{"formula": "BiPtSe", "sg": "P213", "xc": "r²SCAN", "intensity reflection coefficient at 450 nm [%]": 48, "intensity reflection coefficient at 550 nm [%]": 51, "intensity reflection coefficient at 633 nm [%]": 49, "intensity reflection coefficient at 650 nm [%]": 49}